DFT results

compound; symmetry; system; functional; remark; result
TaSn₄S₆Se₄; P3m1; As_S (site 6 of 6), 1 of 18 replaced; DFT (LDA); doubtful: it includes the strain energy of another functional's geometry; substitution energy 1.89 eV
potassium silver carbonate; Pcca; -; SevenNet-0+D3(BJ) (machine-learned potential); -; formation energy -1.38 eV/atom
GdTi₂Ir₂; Fmmm; -; DFT-r2SCAN; -; "density of states within about 0.4 eV of the Fermi level 0.785 states/eV per atom; spin polarisation near the Fermi level 1.46 %; shear modulus (Hill average) 35.12 GPa; Young's modulus (Hill average) 97.87 GPa; largest spin moment on one atom 7.314 μB; Poisson's ratio (Hill average) 0.394"
RbAgHgSe₂(010) slab; C2/m; 4.4 Å slab; HSEsol; -; ionization potential 5.60 eV
Ti₄Pt₃; R-3; Hᵢ (q = 0), Ti-rich limit, 28-atom supercell; SevenNet-l3i5 (machine-learned potential); -; formation energy -0.26 eV
Ni₂AgAl₃; P3m1; V_Ni (q = 0) (6-fold site), 24-atom simulation cell, with respect to the elemental phases; optB86b-vdW; doubtful: it includes the strain energy of another functional's geometry; formation energy 1.54 eV
Sc₄P₃N; Pm-3m; -; DFT-PBEsol; -; "shear modulus (Hill average) 77.66 GPa; Young's modulus (Hill average) 190.1 GPa; highest zone-centre vibration of the computed cell 393.2 cm⁻¹; Poisson's ratio (Hill average) 0.224; longitudinal speed of sound in a polycrystal 7.785 km/s; transverse speed of sound in a polycrystal 4.643 km/s"
Pd₅S₂; P-1; V_S (q = 0), S-rich limit, 28-atom supercell; MS-B86bl; doubtful: it includes the strain energy of another functional's geometry; formation energy 1.32 eV